DFT-PBEsol gives orthorhombic Co₄Ir₂MoW [Amm2] a DOS within ~0.2 eV of EF of 0.791 states/eV per atom, a spin polarisation of the electronic states near the Fermi level of 6.25 %, a Voigt–Reuss–Hill shear modulus of 161.1 GPa, a polycrystalline Young's modulus (Hill) of 413.3 GPa, a maximum spin magnetic moment on a single atom of 0.489 Bohr magnetons and an isotropic Poisson ratio (VRH) of 0.283. optPBE-vdW gives orthorhombic ZnFe₃ [Immm] a DOS within ~0.2 eV of EF of 0.756 states/eV per atom, a Fermi velocity averaged over the Fermi surface of 2.886 10⁵ m/s, a spin polarisation of the electronic states near the Fermi level of -17.46 %, a maximum spin magnetic moment on a single atom of 2.337 Bohr magnetons and a ΔE relative to Fm3̄m of -19.52 meV per atom. HSE12s gives Pd3IrGe4 [C2/m] (on the lattice of Co3IrGe4) a DOS within ~0.2 eV of EF of 0.248 states/eV per atom. DFT (LDA) gives NbNi3Te4 [P-43m] a DOS within ~0.2 eV of EF of 1.099 states/eV per atom. r²SCAN+rVV10 gives W2Ta3Ni [Cm] a DOS within ~0.2 eV of EF of 0.759 states/eV per atom. DFT-HSE06 predicts that HfPo [F-43m] has a DOS within ~0.2 eV of EF of 1.643 states/eV per atom. OFR2 gives monoclinic Hf₃Mn₂Si₄ [C2/m] (+2.25% biaxial strain in the (001) plane) a DOS within ~0.2 eV of EF of 0.544 states/eV per atom. TM predicts that monoclinic NbTi₂Te₄ [C2/m] (+2.25% biaxial strain in the (001) plane) has a DOS within ~0.2 eV of EF of 0.735 states/eV per atom, a spin polarisation of the electronic states near the Fermi level of 5.37 % and a maximum spin magnetic moment on a single atom of 0.547 Bohr magnetons. DFT-r2SCAN gives hexagonal CdZnCe [P6₃/mmc] a DOS within ~0.2 eV of EF of 1.189 states/eV per atom, a spin polarisation of the electronic states near the Fermi level of 66.63 % and a maximum spin magnetic moment on a single atom of 1.129 Bohr magnetons. DFT-HSE06 predicts that BaSr2Ag4 [Immm] has a DOS within ~0.2 eV of EF of 0.436 states/eV per atom. DFT-r2SCAN predicts that monoclinic Sn₄CuAg₄Au [Pm] (+1% biaxial strain in the (001) plane) (remark: doubtful) has a DOS within ~0.2 eV of EF of 0.295 states/eV per atom. DFT-r2SCAN predicts that rhombohedral Ga₂NiCo₄Ru [R3̄m] (on the lattice of RuCo4NiAl2) has a DOS within ~0.2 eV of EF of 0.262 states/eV per atom, a spin polarisation of the electronic states near the Fermi level of 44.04 % and a maximum spin magnetic moment on a single atom of 1.607 Bohr magnetons. MS2 predicts that hexagonal Co₃Pd [P6̄m2] has a DOS within ~0.2 eV of EF of 0.603 states/eV per atom, a Fermi velocity averaged over the Fermi surface of 4.423 10⁵ m/s, a spin polarisation of the electronic states near the Fermi level of -45.71 % and a maximum spin magnetic moment on a single atom of 1.889 Bohr magnetons. DFT-r2SCAN predicts that Ba3Cu2P4 [C2/m] (remark: doubtful) has a DOS within ~0.2 eV of EF of 0.350 states/eV per atom. SOGGA11 gives CuAuSn [R-3m] a DOS within ~0.2 eV of EF of 0.371 states/eV per atom. DFT (LDA) predicts that beta-ZrSi [Cmcm] (-3% uniaxial strain along [001]) has a DOS within ~0.2 eV of EF of 0.269 states/eV per atom and a Fermi velocity averaged over the Fermi surface of 4.981 10⁵ m/s. DFT-PBEsol gives SnHgZnTe3 [I4mm] (at 1 GPa) a DOS within ~0.2 eV of EF of 0.354 states/eV per atom. DFT-r2SCAN gives tetragonal Ti₂FeSi₂ [P4/mbm] (+1.5% biaxial strain in the (100) plane) a DOS within ~0.2 eV of EF of 0.418 states/eV per atom, a spin polarisation of the electronic states near the Fermi level of -16.81 % and a maximum spin magnetic moment on a single atom of 2.304 Bohr magnetons. DFT-PBEsol predicts that Ge3Si4C3 [R3m] (at 4.5 GPa) has a DOS within ~0.2 eV of EF of 0.190 states/eV per atom. DFT-r2SCAN predicts that Nb5RuGe2 [P-4m2] has a DOS within ~0.2 eV of EF of 0.437 states/eV per atom. WC gives Ga2TeS [P4/mmm] a DOS within ~0.2 eV of EF of 0.352 states/eV per atom and a Fermi velocity averaged over the Fermi surface of 8.874 10⁵ m/s. DFT-HSE06 gives tetragonal AgPt₄Sr₂Sb₃ [P4̄m2] (remark: doubtful) a DOS within ~0.2 eV of EF of 0.330 states/eV per atom. DFT-PBEsol gives tetragonal NiIr₂HfGe₂ [P4̄m2] a DOS within ~0.2 eV of EF of 0.708 states/eV per atom. DFT-PBEsol predicts that tetragonal Sn₄Au [I4₁/a] has a DOS within ~0.2 eV of EF of 0.491 states/eV per atom and a ΔE relative to Ccce of 40.67 meV per atom.